Simulation summary

When Cu2NiAs2O7 (C2/c) is calculated with PBE+U, the max. atomic spin moment m_s is 1.800 μ_B.